{"formula": "Sn3TiS6Te2", "sg": "P3m1, no. 156", "xc": "DFT (LDA)", "N(E) within ~0.4 eV of E_F [states/eV per atom]": 0.281}